| compound | symmetry | system | method | result | measured |
|---|---|---|---|---|---|
| PbS | R3m | - | HISS | theoretical minimum direct band gap 2.608 eV | PbS (rocksalt, Fm-3m): smallest direct gap = 0.41 eV (300 K) |
| GaAl3N2P2 | P3m1 | +4.5% (0001) biaxial strain | DFT-HSE06 | theoretical minimum direct band gap 0.452 eV; strain energy 38.78 meV/atom; average in-plane normal stress (+ tensile, − compressive) 8.344 GPa | - |